Calculated properties

YScSb2 [P4/mmm]; r2SCAN+rVV10; E_form -1.23 eV/atom